Calculated properties

Compound; Space group; System; Theory; Remark; Result
MoTa; Cmmm; manganese at the molybdenum position, dopant: Mn, 25%; GGA-PBE; -; density of electronic states g(E) within roughly 0.4 eV on either side of the Fermi level 0.709 states/eV per atom
Na3LiI4; R-3m; (10-10) surface, 6.5 Å film; WC; doubtful: it includes the strain energy of another functional's geometry; surface energy γ 0.3 J/m^2
NaAlSi; P4/nmm; neutral Na vacancy, 24-atom cell; DFT-LDA; -; density of electronic states g(E) within roughly 0.4 eV on either side of the Fermi level 0.209 states/eV per atom
Al3AsSb2; Imm2; (010)-oriented surface, t_film = 12.7 Å; rSCAN; -; CBM depth below vacuum 4.2 eV
AlCrTiC; P-3m1; (10-10)-oriented surface, t_film = 10.3 Å; r²SCAN; doubtful: it includes the strain energy of another functional's geometry; surface energy γ 2.9 J/m^2
Ga5Mo2; P4/mbm; (100)-oriented surface, t_film = 4.6 Å; GGA-PBE; -; work function 4.2 eV
hP12-WB2; -; -; GGA-PBEsol; -; density of electronic states g(E) within roughly 0.4 eV on either side of the Fermi level 0.271 states/eV per atom
ordered Hf0.5Ti0.5Si; P21/m; (001) biaxial strain ε_∥ = -0.8%, ordered-cell indexing; SCAN; doubtful: the average over energy may be far from the value at the Fermi level itself, and can even change the other way; density of electronic states g(E) within roughly 0.4 eV on either side of the Fermi level 0.318 states/eV per atom
tetragonal perovskite TiPbO3; -; nitrogen at the oxygen position (1-fold site), 16.7% N doping, +0.5% biaxial strain in the (001) plane; GGA-PBE; doubtful: the moment doesn't fit the electron count, so bands are partly filled on this k-mesh; "net magnetic moment of the simulation cell (spin only) 0.600 Bohr magnetons; highest spin moment of any atom 0.320 Bohr magnetons"
ordered AlAs0.5Sb0.5; P-4m2; neutral interstitial hydrogen, 32-atom supercell; GGA-PBEsol; -; maximum host-atom displacement 0.490 Å
ordered Al0.5Ga0.5P; P-4m2; -; MACE-MPA-0 (machine-learned potential); -; volume 21 Å³ per atom
ordered ZnSe0.5S0.5; Pmn21; -; GGA-PBEsol; -; formation energy per atom -0.7 eV atom⁻¹
ordered Hf0.5Zr0.5O2; P21; -; PET-OMat-S+D3(BJ) (machine-learned potential); -; volume 12 Å³ per atom
CdCs2F4; I4/mmm; (001)-oriented surface, t_film = 7.4 Å; HSE; -; ionization energy 6.8 eV
TaCs3O8; I-42m; -; r²SCAN; -; formation energy per atom -1.6 eV atom⁻¹
Ti2TaC3; Immm; (010)-oriented surface, t_film = 8.8 Å; GGA-PBEsol; -; density of electronic states g(E) within roughly 0.2 eV on either side of the Fermi level 0.237 states/eV per atom